Pd on Ge's site in rutile GeO2 [P42/mnm] (charge -1, spin 1/2, about C2h symmetry, nucleus: Ge with 6 O at 1.87 to 1.92 Å, 3.42 Å from the atom with the most spin, mean of 2 alike) was studied in PBEsol on HSE06 geometries, where its e²qQ/h of ⁷³Ge equals 12.2 MHz and its net unpaired spin inside the atomic Voronoi polyhedron equals 0.001 electrons.
A Zr dopant on a La site adjacent to an O vacancy in A-lanthanum oxide (charge +2, spin 1/2, on the O site with 4 La at a mean 2.39 Å, about C3v symmetry, nucleus: O with 1 Zr at 2.14 Å and 3 La at 2.40 to 2.49 Å, 2.4 Å from the atom with the most spin, mean of 3 alike) was studied in r2SCAN on HSE06 geometries, where its ¹⁷O NQCC equals -0.74 MHz and its net unpaired spin inside the atomic Voronoi polyhedron equals 0.039 electrons.
Within HSE06-D3(BJ)//r2SCAN+rVV10 with a ωB97M-V cluster correction, the etch step (*Ge)(*GeF)(*Si)SiF + H(g) → (*GeF)(*Si)SiHF + *Ge• (H• breaking the Si-Ge back bond, from the Si side) on Si0.5Ge0.5(100)-2×1 with one F saturating the dangling bond of each dimer atom (at a site with one Si that starts bonded to F at 1.59, Si at 2.35, Ge at 2.39 and Ge at 2.47 Å, whose 2.39 Å bond breaks, 1.22 nm² cell) (remark: not checked against measurements; one random arrangement of the alloy) is found to have an E(product) − E(separated reactants) of -1.25 eV.
SiH3CH3_ad on the Si termination of tetragonal MoSi2(112) already bearing I adatoms at an areal density of 5.6 nm⁻² (supercell area of 1.24 nm²) was studied in optB88-vdW//rev-vdW-DF2 (remark: the same calculation in rev-vdW-DF2 missed its lab check on clean surfaces; the surface itself rearranges; the search may have missed a lower arrangement of the layer), where its E_ads (negative if bound) equals -0.39 eV and its weakening of adsorption relative to the clean surface (positive if weaker) equals -0.01 eV.
Within rev-vdW-DF2, an ordered monolayer of the carboxylic acid C7H6O2 (R-COOH → RCOO* + ½ H2, R = phenyl) on pristine Ta-terminated θ-TaN (0001) surface (packing density 3.36 molecules/nm², 1 per supercell) (remark: a carboxylate has bent over, and binds through its carbon too) is found to have a mean number of adsorbate–substrate bonds of 9 per molecule, an average adsorbate–substrate bond length d(O–Ta) of 2.27 Å and an average adsorbate–substrate bond length d(C–Ta) of 2.48 Å.
non-polar orthorhombic (Pbcn) Hf0.5Zr0.5O2 with S on 6.25% of the anion sites (σ = 0, single SQS configuration, Hf16Zr16O60S4) was studied in HSE06 on r2SCAN+rVV10 geometries (remark: not checked against measurements), where its theoretical bandgap (counting any defect levels) equals 4.47 eV.
charge-compensated Ba-doped tetragonal ZrO2 (P42/nmc) with Ba on 6.25% of cation sites and vacancies on 3.12% of O sites (lattice-matched to the polar phase's (001) plane under -2% biaxial strain, own minimum-energy orientation, cation disorder from a single Zr30Ba2O62 SQS) was studied in HSE06 on r2SCAN+rVV10 geometries (remark: not checked against measurements; the tetragonal cell is distorted, and is tetragonal only on average), where its highest occupied level relative to that of the polar Pca2_1 film, aligned at the anions equals 0.02 eV and its conduction-band offset relative to the polar Pca21 film (anion-aligned) equals 0.11 eV.
Cu(cyclo[CH2CH2CHCHCH2CHCHCH]) adsorbed on Al/Cu-terminated η2-CuAl(001) (axes b < c < a) was studied in rev-vdW-DF2, where its adsorbate net charge from Bader charge analysis equals -0.94 e, its adsorption-induced work function change at a coverage of one adsorbate per 1.23 nm² equals -0.47 eV and its highest harmonic vibrational frequency of the adsorbate equals 3046 cm^-1.
Within r2SCAN+rVV10 on rev-vdW-DF2 geometries, an ordered monolayer of the thiol C11H24S (R-SH → RS* + ½ H2, R = undecyl) on bare Ir(111) surface (packing density 5.24 molecules/nm², 1 per supercell) (remark: not checked against measurements) is found to have a bare-surface work function Φ0 of 5.64 eV.
Within DD-r2SCAN, a La dopant on a Hf site adjacent to a Ti dopant on a Hf site in zircon-type hafnium silicate (ground-state structure at each charge state q) (remark: not checked against measurements) is found to have a relaxation volume for q = -1, EF at the VBM of 11.4 Å^3, a relaxation volume in charge state -1 with the Fermi level at the conduction band minimum of 7.5 Å^3, a sensitivity of the defect formation energy to biaxial tensile strain in the (001) plane, charge state -1, electron chemical potential at the VBM of -213 meV/%, a strain sensitivity of the defect formation energy under [100] uniaxial tensile stress, signed minimum over orientations (q = -1, Fermi level at VBM) of -103 meV/% and a max. dE_f/dε over orientations (uniaxial stress ∥ [100], tensile ε > 0, q = -1, EF = E_VBM) of -100 meV/%.
Within r2SCAN with HSE06 band edges, a Rh dopant on a W site in tungsten trioxide [P21/c, no. 14] (best-case growth conditions for incorporation, μ_Rh = -0.69 eV and μ_W = -5.96 eV with the elemental standard states as zero) (remark: not checked against measurements) is found to have a formation energy in the +3 charge state with the Fermi level at the valence band maximum of 1.16 eV, a formation energy in the +2 charge state with the Fermi level at the valence band maximum of 2.09 eV, a formation energy in the +1 charge state with the Fermi level at the valence band maximum of 2.63 eV, a formation energy in the 0 charge state with the Fermi level at the valence band maximum of 3.50 eV, a formation energy in the -1 charge state with the Fermi level at the valence band maximum of 4.79 eV and a formation energy in the -2 charge state with the Fermi level at the valence band maximum of 6.68 eV.
Within harmonic transition-state theory on rev-vdW-DF2, the dissociation of adsorbed SiClI into adsorbed SiCl and I on Si/Ti-terminated C54 TiSi2(131) (a < b < c setting) (remark: this method missed its lab check on barriers; no saddle was found on the path; further bonds break past the saddle) is found to have a log10 of the forward rate constant in s⁻¹ at 200 °C of 13.0, a log10 of the forward rate constant in s⁻¹ at 300 °C of 13.1, a log10 of the forward rate constant in s⁻¹ at 400 °C of 13.1 and a log10(k_rev/s⁻¹) at 300 °C, per site at unit coverages of 12.4.
C on Ge's site next to interstitial O in diamond-cubic Ge [Fd-3m] (at the measured lattice, charge 0, Cs symmetry, local vibrational mode: the 3rd highest of 5) was studied in r2SCAN meta-GGA, where its fractional contribution of the defect's carbon atom to the kinetic energy of the mode equals 0.92, its fraction of the mode's kinetic energy on a Ge atom 1.76 Å from the defect's O atom equals 0.04 and its angle between ⟨100⟩ and the displacement of the defect C atom equals 8 deg.
An O atom (in C9H21O3Ti; bonded to C and Ti) of the adsorbed product of the step O-H* + Ti(OiPr)4 → O-Ti(OiPr)3* + iPrOH on chlorinated α-Al2O3(0001) slab with a terminal Cl density of 5.1 nm⁻² and a bridging OH density of 5.1 nm⁻² (surface coverage 0.73 nm⁻²) was studied in r2SCAN ΔSCF on r2SCAN+rVV10 geometries (remark: not checked against measurements; the product may have lower forms), where its core-level O 1s binding-energy shift relative to O bonded to C and Ti in gaseous Ti(OiPr)4 equals 2.18 eV, its initial-state part of the O 1s shift (relative to O bonded to C and Ti in gaseous Ti(OiPr)4) equals 3.53 eV and its final-state (screening) part of the O 1s shift (relative to O bonded to C and Ti in gaseous Ti(OiPr)4) equals -1.35 eV.
gaseous GaMe2(CF3) (name: dimethyl(trifluoromethyl)gallium) was studied in G0W0@ωB97X-D3(BJ)//ωB97X-D3(BJ) (remark: not checked against measurements), where its ionisation energy of occupied level 2, counted from the highest, degenerate levels grouped equals 10.7 eV, its ionisation energy of occupied level 3, counted from the highest, degenerate levels grouped equals 14.3 eV, its ionisation energy of occupied level 4, counted from the highest, degenerate levels grouped equals 14.4 eV, its ionisation energy of occupied level 5, counted from the highest, degenerate levels grouped equals 14.6 eV, its ionisation energy of occupied level 6, counted from the highest, degenerate levels grouped equals 15.1 eV and its ionisation energy of occupied level 7, counted from the highest, degenerate levels grouped equals 16.2 eV.
Sb_3 cluster on the clean ZrN(100) surface (lowest-energy 3D or upright configuration) was studied in r2SCAN+rVV10 (remark: the program warned about an electronic state), where its minimum Sb-Sb interatomic distance in the cluster equals 2.75 Å, its distance to the nearest surface N atom equals 3.03 Å, its cluster net charge from Bader analysis equals -1.18 e, its sum of the Hirshfeld spin moments of the cluster atoms equals 0.8 Bohr magnetons and its E_adh (vs. isolated cluster at its as-adsorbed geometry, positive if bound) equals 3.47 eV.
Within finite-field PBEsol, those unreacted O-H bonds that were held in place (7 per cell) around the step O-AlMe(OiPr)* + H2O → O-Al(OH)(OiPr)* + CH4 (earlier: AlMe2(OiPr) monomer binds at O-H and loses Me as CH4) on amorphous InGaZnO4 with a surface OH density of 6.9 nm⁻² (1.2 nm² surface cell) (remark: not checked against measurements; one small patch, and a learned potential made the glass; each bond is taken as a local mode) is found to have a total integrated IR intensity of their stretching bands before the step (out-of-plane polarization) of 52 km/mol.
An ordered monolayer of the phosphonic acid C4H11O3P (R-PO(OH)2 → RPO3H* + ½ H2, R = butyl) on bare CoSi2(111), ending in a Si-Co-Si trilayer (packing density 4.1 molecules/nm², 2 per supercell) was studied in rev-vdW-DF2 (remark: this kind of calculation missed its lab check; such changes were mostly too negative; a packing that reacted further is lower, so the layer may not last), where its change in work function after coating (Δφ) equals -1.88 eV.
the polar Pca2₁ phase of Hf0.5Zr0.5O2 with 6.25 cat.% Mg and compensating vacancies on 3.12% of O sites (lattice-matched to the polar phase's (111) plane under -2% biaxial strain, own minimum-energy orientation, cation disorder from a single Hf15Zr15Mg2O62 SQS) was studied in DFT (PBEsol) (remark: not checked against measurements), where its relative energy (polar Pca2_1 film = 0) equals 0.0 meV per formula unit.
Within HSE06 on r2SCAN geometries, an In atom (with a share of the trapped electrons; neighbours O at 2.02, 2.06 and 2.16 Å; nearest metal Zn at 2.70 Å; 1.62 Å from the defect) at an O vacancy (charge 0; the missing O was bonded to 1 In, 1 Ga and 1 Zn; nearest metals Ga at 1.6 Å, In at 1.6 Å, Zn at 2.0 Å, In at 3.3 Å and Zn at 3.4 Å) in amorphous In-Ga-Zn-O (In:Ga:Zn = 2:1:2) (remark: such values missed their lab check, which had only other elements; a learned potential made the glass; the sign means little, as η is near 1) is found to have a ¹¹⁵In quadrupolar coupling constant C_Q of 284 MHz and an electric-field-gradient (EFG) asymmetry η of 0.93.
An O atom (bonded to 1 In and 4 Zn; to 1 In and 3 Zn without the defect; 2.89 Å from the defect) at interstitial H (charge -1; as H on metal; nearest metals Zn at 1.6 Å, In at 2.0 Å, Zn at 2.7 Å, Zn at 2.8 Å and Zn at 3.1 Å) in amorphous In-Ga-Zn-O (In:Ga:Zn = 4:2:3) was studied in LAK on r2SCAN geometries (remark: such values missed their lab check; a learned potential made the glass; usually not the lowest form at this charge; includes a lasting rearrangement of the glass), where its ¹⁷O quadrupole coupling C_Q (eQV_zz/h) equals 0.97 MHz.
Within DD-PBE0 on HSE06 geometries, a La dopant on a Zr site adjacent to a Nb dopant on a Zr site in m-zirconia (charge -1, spin 1/2, about C1 symmetry, nucleus: Nb with 7 O at 1.98 to 2.29 Å, part of the defect and with the most spin) (remark: transition-metal guests' couplings missed their lab check; the orbital term is left out, and may be large) is found to have an axial part (A∥ − A_iso)/2 of the niobium-93 hyperfine tensor of -96.7 MHz.
An N atom (in C5H16NSi2; bonded to H and 2 Si, and to Pt of the surface) of reacted SiMe3(NHSiMe3) (split into C5H16NSi2 (on Pt) and CH3 (on Pt)) on bare Pt(111) (coverage 0.94 per nm²) was studied in r2SCAN ΔSCF on r2SCAN+rVV10 geometries (remark: not checked against measurements; other products may be lower), where its core-level N 1s binding-energy shift (relative to N bonded to H and 2 Si in gaseous SiMe3(NHSiMe3), after adding the adsorbate-free surface's work function) equals 0.52 eV, its initial-state part of the N 1s shift (relative to N bonded to H and 2 Si in gaseous SiMe3(NHSiMe3), after adding the adsorbate-free surface's work function) equals 3.34 eV and its final-state (screening) part of the N 1s shift (relative to N bonded to H and 2 Si in gaseous SiMe3(NHSiMe3), after adding the adsorbate-free surface's work function) equals -2.82 eV.
Within ωB97M-V//r2SCAN+rVV10, the reaction Al(CH3)3(g) + H* → Al(CH3)2* + CH4(g) (exchange with a surface group; the molecule's C atom bonds to the surface group's H atom, and the rest of the molecule stays on the surface) at a surface N atom on InN (000-1) face covered with adsorbed hydrogen (θ_H = 0.75 ML, cell area 1.30 nm²) (remark: not checked against measurements) is found to have an energy barrier measured from the adsorbed state of 1.78 eV, a ΔETS with reactants at infinite separation as reference of -0.75 eV and an Eb,rev referenced to the adsorbed products of 0.66 eV.
One Ne atom in SiOCN (amorphous, 11 at% H, model formula Si40O40N18C10H14) (at one cell's bottleneck, in a ring of 8 Si, 2 C, 1 N and 5 O atoms, centred 2.07 Å from the nearest atom of the undisturbed glass, closest contact Ne to H 2.28 Å) was studied in r2SCAN on r2SCAN+rVV10 geometries (remark: not checked against measurements; the glass is a bond-switching model), where its gas permeation barrier, taken as the maximum insertion energy along the easiest path through the glass with respect to the free gas equals 0.46 eV and its diffusion barrier (highest point on the lowest-barrier path through the glass, relative to the lowest-energy site) equals 0.52 eV.
Within rev-vdW-DF2//r2SCAN+rVV10, the reaction O(surface) + Cl2(g) → 2 Cl(surface) + 1/2 O2(g) on bare tetragonal SrTiO3(001), SrO-ended, after 5.0 O per nm² were each replaced by 2 Cl (1.21 nm² supercell) (remark: not checked against measurements; a rebuilt layer, which a real surface needn't reach) is found to have a mean ΔE_rxn from zero up to this coverage of -1.63 eV.
Within rev-vdW-DF2, (CH3)3CNH2 adsorbed on Ru(0001) already carrying 2.0 CH2CHCHCH2 adsorbates per square nanometre (supercell area of 1.02 nm²) (remark: this method missed its lab check on clean surfaces) is found to have an E_ads (negative if bound) of -1.06 eV and a weakening of adsorption relative to the clean surface (positive if weaker) of 0.38 eV.
Ga on Al's site next to interstitial H in wurtzite AlN [P63mc] (charge 0, spin 1/2, about Cs symmetry, nucleus: N with 3 Al at 1.88 to 1.92 Å, 1 Ga at 1.95 Å and 1 H at 2.12 Å, 2.12 Å from the atom with the most spin, mean of 2 alike) was studied in r2SCAN on HSE06 geometries (remark: this charge is never the stable one), where its e²Qq/h (¹⁴N) equals 0.95 MHz and its net unpaired spin inside the atomic Voronoi polyhedron equals 0.062 electrons.
interstitial Cl in non-crystalline In-Ga oxide of metal ratio In:Ga = 2:1 was studied in r2SCAN meta-GGA (remark: a learned potential made the glass; not checked against measurements; a lower hop is often missed; one hop doesn't show how mobile it is; the sites that gave a value needn't be typical), where its standard deviation over sites of the lowest single-hop barrier for Cl migration, charge -1 equals 0.31 eV.
An O interstitial in Ge4Se3S [P-1, no. 2] (ordered alloy) was studied in DD-RSH-CAM (remark: a lower state may be missing; this method missed its lab check), where its transition level ε(0/-2) measured from the VBM equals 1.06 eV and its transition level ε(0/-2) measured down from the CBM equals 0.35 eV.
H2 adsorbed on the Al-terminated Al3Ti(110) surface pre-covered by 6.4 I nm⁻² (supercell area of 1.4 nm²) was studied in RPBE//rev-vdW-DF2 (remark: the same calculation in rev-vdW-DF2 missed its lab check on clean surfaces; the layer has a lower arrangement that the search missed), where its E_ads (negative if bound) equals 0.01 eV and its weakening of adsorption relative to the clean surface (positive if weaker) equals 0.00 eV.
Within HSE06 hybrid DFT, Li on Ga's site in GaAl7N8 [Cm] (an ordered alloy) is found to have a minimum Li–N interatomic distance in charge state +3 of 1.82 Å, a Li dopant offset from the lattice site at q = +3 of 0.52 Å, a minimum Li–N interatomic distance in charge state +1 of 1.88 Å, a Li dopant offset from the lattice site at q = +1 of 0.12 Å, a minimum Li–N interatomic distance in charge state 0 of 1.88 Å and a Li dopant offset from the lattice site at q = 0 of 0.21 Å.